LAK gives the niobium aluminum carbide Nb₃Al₂C (#213) (structure optimized with r2SCAN) a ballistic conductance per area (across the (001) plane) of 0.228 ×10¹⁵ S/m², a ballistic conductance per area (across the (110) plane) of 0.217 ×10¹⁵ S/m² and a ballistic conductance per area (across the (111) plane) of 0.218 ×10¹⁵ S/m².
LAK predicts that the calcium nickel germanide Ca₂Ni₃Ge₂ (#51) (r2SCAN-optimized geometry with lattice parameters b < c < a) has a ballistic conductance per area (across the (001) plane) of 0.134 ×10¹⁵ S/m², a ballistic conductance per area (across the (100) plane) of 0.371 ×10¹⁵ S/m², a ballistic conductance per area (across the (010) plane) of 0.478 ×10¹⁵ S/m², a ballistic conductance per area (across the (110) plane) of 0.473 ×10¹⁵ S/m², a ballistic conductance per area (across the (101) plane) of 0.275 ×10¹⁵ S/m² and a ballistic conductance per area (across the (011) plane) of 0.425 ×10¹⁵ S/m².
DFT (PBEsol) predicts that SrAuIn (Pnma) (r2SCAN structure, axes b < a < c) has a ballistic conductance per area (across the (001) plane) of 0.310 ×10¹⁵ S/m², a ballistic conductance per area (across the (100) plane) of 0.254 ×10¹⁵ S/m², a ballistic conductance per area (across the (010) plane) of 0.323 ×10¹⁵ S/m², a ballistic conductance per area (across the (110) plane) of 0.313 ×10¹⁵ S/m², a ballistic conductance per area (across the (101) plane) of 0.288 ×10¹⁵ S/m² and a ballistic conductance per area (across the (011) plane) of 0.327 ×10¹⁵ S/m².
DFT (PBEsol) predicts that the strontium silver germanide SrAg₂Ge₂ (#139) (structure optimized with r2SCAN) has a ballistic conductance per area (across the (001) plane) of 0.580 ×10¹⁵ S/m², a ballistic conductance per area (across the (100) plane) of 0.427 ×10¹⁵ S/m², a ballistic conductance per area (across the (110) plane) of 0.432 ×10¹⁵ S/m², a ballistic conductance per area (across the (101) plane) of 0.455 ×10¹⁵ S/m² and a ballistic conductance per area (across the (111) plane) of 0.442 ×10¹⁵ S/m².
hybrid DFT (HSE06) gives C15 ZrMo₂ (#227) (remark: not checked against measurements) a ballistic conductance per area (across the (001) plane) of 0.576 ×10¹⁵ S/m², a ballistic conductance per area (across the (110) plane) of 0.583 ×10¹⁵ S/m², a ballistic conductance per area (across the (111) plane) of 0.571 ×10¹⁵ S/m² and a ballistic conductance per area (mean over all planes) of 0.581 ×10¹⁵ S/m².
DFT (r2SCAN) gives the tungsten cobalt boride W₂CoB₂ (#71) (remark: not checked against measurements) a ballistic conductance per area (across the (111) plane) of 0.730 ×10¹⁵ S/m² and a ballistic conductance per area (mean over all planes) of 0.710 ×10¹⁵ S/m².
r2SCAN + SOC gives intermetallic BaAg (#62) (r2SCAN-optimized geometry with lattice parameters b < c < a) a ballistic conductance per area (across the (111) plane) of 0.268 ×10¹⁵ S/m².
DFT (r2SCAN) gives the lanthanum rhodium silicide LaRh₃Si₂ (#191) (remark: not checked against measurements; the lattice has imaginary phonons at 295 K in one or more functionals) a ballistic conductance per area (across the (0001) plane) of 0.673 ×10¹⁵ S/m², a ballistic conductance per area (across the (10-10) plane) of 0.238 ×10¹⁵ S/m², a ballistic conductance per area (across the (11-20) plane) of 0.239 ×10¹⁵ S/m², a ballistic conductance per area (across the (10-11) plane) of 0.570 ×10¹⁵ S/m² and a ballistic conductance per area (mean over all planes) of 0.422 ×10¹⁵ S/m².
DFT (PBEsol) gives the platinum indium arsenide Pt₈In₂As (#123) (structure optimized with r2SCAN) a ballistic conductance per area (across the (001) plane) of 0.317 ×10¹⁵ S/m², a ballistic conductance per area (across the (100) plane) of 0.353 ×10¹⁵ S/m², a ballistic conductance per area (across the (110) plane) of 0.362 ×10¹⁵ S/m², a ballistic conductance per area (across the (101) plane) of 0.354 ×10¹⁵ S/m² and a ballistic conductance per area (across the (111) plane) of 0.361 ×10¹⁵ S/m².
LAK gives Pt3Sb2 (Ibam) (r2SCAN structure, axes c < a < b) a ballistic conductance per area (across the (001) plane) of 0.335 ×10¹⁵ S/m², a ballistic conductance per area (across the (100) plane) of 0.270 ×10¹⁵ S/m², a ballistic conductance per area (across the (010) plane) of 0.302 ×10¹⁵ S/m², a ballistic conductance per area (across the (110) plane) of 0.301 ×10¹⁵ S/m², a ballistic conductance per area (across the (101) plane) of 0.312 ×10¹⁵ S/m² and a ballistic conductance per area (across the (011) plane) of 0.335 ×10¹⁵ S/m².
r2SCAN + SOC gives Cu3Au-type HfIr₃ (structure optimized with r2SCAN) a ballistic conductance per area (across the (001) plane) of 0.845 ×10¹⁵ S/m², a ballistic conductance per area (across the (110) plane) of 0.825 ×10¹⁵ S/m² and a ballistic conductance per area (across the (111) plane) of 0.828 ×10¹⁵ S/m².
DFT (r2SCAN) gives D019 MoRh3 (P63/mmc) (remark: not checked against measurements) a ballistic conductance per area (across the (0001) plane) of 0.859 ×10¹⁵ S/m², a ballistic conductance per area (across the (10-10) plane) of 0.751 ×10¹⁵ S/m², a ballistic conductance per area (across the (11-20) plane) of 0.756 ×10¹⁵ S/m², a ballistic conductance per area (across the (10-11) plane) of 0.883 ×10¹⁵ S/m² and a ballistic conductance per area (mean over all planes) of 0.835 ×10¹⁵ S/m².